Simulation summary

VNb₂HfO₈ in Cmmm, orthorhombic, N dopant on an O site (N_{O}) (next to 1 Hf and 2 Nb), 1 of 16 replaced by r2SCAN → DOS near EF (about ±0.4 eV) 0.210 states/eV per atom, spin polarization near the Fermi level 80.11 %, cell spin magnetic moment 4.999 Bohr magnetons, highest spin moment of any atom 1.871 Bohr magnetons
Si₄CGe₃ in Pmm2, orthorhombic, Pb dopant on a Si site (PbSi) (site 8 of 8), 12.5% Pb-doped by PBEsol → DOS near EF (about ±0.4 eV) 0.148 states/eV per atom
Ti2IrCo2PtAl2 in P-4m2, Fe substituting for Co (site 2 of 2), 25% Fe by revTPSS → DOS near EF (about ±0.4 eV) 0.408 states/eV per atom, spin polarization near the Fermi level 62.86 %, cell spin magnetic moment 5.015 Bohr magnetons, highest spin moment of any atom 1.246 Bohr magnetons
Pt₃CoCa₂Si₄ in P4̄m2, tetragonal, neutral Ca interstitial (Caᵢ), cell size N_atoms = 30 by HSE06 (remark: doubtful: the cells may be in different spin or electronic states, so their differences needn't come from the stated change) → DOS near EF (about ±0.4 eV) 0.310 states/eV per atom, spin polarization near the Fermi level 3.62 %, cell spin magnetic moment 3.205 Bohr magnetons, highest spin moment of any atom 1.466 Bohr magnetons
Rh₃Ru in I4/mmm, tetragonal, neutral Rh-on-Ru antisite defect (RhRu), cell size N_atoms = 32 by PBEsol → DOS near EF (about ±0.4 eV) 1.190 states/eV per atom
1T-TiSe₂ in P3̄m1, trigonal, Te dopant on a Ti site (TeTi), 1 of 9 replaced by HSE06+D3(BJ) (remark: doubtful: the average over energy may be far from the value at the Fermi level itself, and can even change the other way) → DOS near EF (about ±0.4 eV) 0.121 states/eV per atom
ScSrSb in I4/mmm, tetragonal, Zr dopant on a Sc site (ZrSc), 1 of 10 replaced by PBEsol → DOS near EF (about ±0.4 eV) 1.098 states/eV per atom
In₃Cu₃Ni₄ in P3̄m1, trigonal, Au dopant on a Cu site (AuCu) (6-fold site), 1 of 9 replaced by r2SCAN-L → DOS near EF (about ±0.4 eV) 0.580 states/eV per atom
Ru₅Y₆Mg in C2/m, monoclinic, Fe dopant on a Ru site (FeRu) (site 3 of 3), 1 of 10 replaced by r2SCAN+rVV10 → DOS near EF (about ±0.4 eV) 0.556 states/eV per atom, spin polarization near the Fermi level -8.09 %, cell spin magnetic moment 2.764 Bohr magnetons, highest spin moment of any atom 2.987 Bohr magnetons
Ag₄Au₃Pt in P1̄, triclinic, neutral Ag monovacancy (VAg) (next to 6 Ag, 5 Au and 1 Pt), cell size N_atoms = 32 by r2SCAN → DOS near EF (about ±0.4 eV) 0.318 states/eV per atom
Pt₉HfSc₂ in P4/mmm, tetragonal, neutral Pt monovacancy (VPt) (site 4 of 4), cell size N_atoms = 24 by r2SCAN-L → DOS near EF (about ±0.4 eV) 0.515 states/eV per atom
PtHfSc in Pnma, orthorhombic, neutral Pt monovacancy (VPt), cell size N_atoms = 24 by HSE06 → DOS near EF (about ±0.4 eV) 0.466 states/eV per atom
BiSr₃O₆ in R3̄, rhombohedral by LDA → DOS near EF (about ±0.4 eV) 1.043 states/eV per atom
Cu₃MgSr₂As₄ in P4̄m2, tetragonal, Ge dopant on an As site (GeAs) (site 2 of 3), 1 of 16 replaced by HSE12 → DOS near EF (about ±0.4 eV) 0.108 states/eV per atom
La₅B₂N₄O₂ in P1̄, triclinic, neutral B monovacancy (VB), cell size N_atoms = 26 by r2SCAN → DOS near EF (about ±0.4 eV) 0.192 states/eV per atom
Ba2Fe2OSe2F2 in I4/mmm by PBEsol → DOS near EF (about ±0.4 eV) 0.421 states/eV per atom, spin polarization near the Fermi level -40.68 %, highest spin moment of any atom 3.286 Bohr magnetons
Al₂In₄B₂Sb₇As in Imm2, orthorhombic by LDA → DOS near EF (about ±0.4 eV) 0.141 states/eV per atom
Pd₈Pt₂Rh in C2/m, monoclinic by SOGGA → DOS near EF (about ±0.4 eV) 1.705 states/eV per atom
Hf3Zr4CN6 in P1, O substituting for N (site 1 of 6), 1 in 12 by mBEEF → DOS near EF (about ±0.4 eV) 0.289 states/eV per atom
Ga₃Cu₂La in P6/mmm, hexagonal, Pb dopant on a Ga site (PbGa), 1 of 18 replaced by r2SCAN → DOS near EF (about ±0.4 eV) 0.316 states/eV per atom
Ru₃TiP₂ in Pmc2₁, orthorhombic by HSE06 → DOS near EF (about ±0.4 eV) 0.169 states/eV per atom
FeRuSrGe₂ in I4̄m2, tetragonal by WC → DOS near EF (about ±0.4 eV) 0.740 states/eV per atom, spin polarization near the Fermi level -46.06 %, highest spin moment of any atom 1.643 Bohr magnetons
Ni₂Pd₂Pt₄Fe₂CoMn in Pm, monoclinic by LDA → DOS near EF (about ±0.4 eV) 1.194 states/eV per atom, spin polarization near the Fermi level -17.49 %, highest spin moment of any atom 2.839 Bohr magnetons
WCo3Ni4 in I4/mmm, neutral H interstitial, 32-atom cell by optPBE-vdW → DOS near EF (about ±0.4 eV) 1.103 states/eV per atom, spin polarization near the Fermi level -34.56 %, cell spin magnetic moment 17.07 Bohr magnetons, highest spin moment of any atom 1.692 Bohr magnetons